First-principles data

When the Si–Ge0.1875Si0.8125 heterointerface, strained to Si (110) is calculated with HSE06 + spin-orbit coupling, the electron barrier from the first layer into the second is 0.039 eV, the hole barrier from the first layer into the second is -0.207 eV, the calculated first layer's gap is 1.123 eV and the calculated second layer's gap is 0.955 eV.

When In0.125Al0.875As0.625P0.375/In0.375Ga0.625As0.4375P0.5625 on AlAs(001) is calculated with HSE06 + spin-orbit coupling, the electron barrier from the first layer into the second is -0.085 eV, the hole barrier from the first layer into the second is -0.407 eV, the calculated first layer's gap is 1.963 eV and the calculated second layer's gap is 1.471 eV.

We ran HSE06 + spin-orbit coupling on the In0.1875Al0.0625Ga0.75As–GaAs heterointerface, strained to GaAs (001) and found that its electron barrier from the first layer into the second is 0.137 eV, its hole barrier from the first layer into the second is 0.046 eV, its calculated first layer's gap is 1.122 eV and its calculated second layer's gap is 1.304 eV.

When the Hg0.5Zn0.375Mg0.125S–Mg0.4375Zn0.5625S heterointerface, strained to GaAs (001) is calculated with HSE06 + spin-orbit coupling, the electron barrier from the first layer into the second is 1.418 eV, the hole barrier from the first layer into the second is 0.468 eV, the calculated first layer's gap is 1.692 eV and the calculated second layer's gap is 3.578 eV.